* (201)-oriented NiAs2 surface in C2/c, no spin: r2SCAN meta-GGA surface energy 0.93 J/m2
* (102)-oriented ordered AlSb0.5As0.5 surface in I-42d: r2SCAN+rVV10 surface energy 0.85 J/m2
* (201)-oriented K3SbS3 surface in P2_13: r2SCAN+rVV10 surface energy 0.37 J/m2
* (0001)-oriented AuPd surface in R-3m: r2SCAN meta-GGA surface energy 1.30 J/m2
* (001)-oriented MnZn3S4 surface in I-42m: r2SCAN+rVV10 surface energy 0.89 J/m2
* LaP3O9·3H2O in P-6, (10-11) surface: r2SCAN+rVV10 (remark: perhaps lowered by a distortion) surface energy 0.65 J/m2
* AgPF6 in Fm-3m, (210) surface: r2SCAN meta-GGA surface energy 0.14 J/m2
* (100)-oriented Ga2ZnO4 spinel surface: r2SCAN meta-GGA surface energy 1.38 J/m2